First-principles data

Compound & Case & Functional & Remark & Net s spin on the atom (in its PAW sphere) [electrons] & Net p spin on the atom (in its PAW sphere) [electrons] & Net d spin on the atom (in its PAW sphere) [electrons] \\
\hline
low-density non-crystalline InGaZnO₄ (mass density 5.24 g/cm³) & Zn atom (neighbours O at 1.85, 1.86 and 2.00 Å; nearest metal Ga at 2.72 Å; 4.1 Å from the defect) at an O vacancy (charge +1; the missing O was bonded to 1 In, 1 Ga and 1 Zn; nearest metals In at 1.8 Å, Zn at 2.1 Å, Ga at 2.8 Å, In at 3.0 Å and Ga at 3.3 Å) & LAK on r2SCAN geometries & a learned potential made the glass; this form is never the stable one in HSE06 & 0.005 & 0.003 & 0.000 \\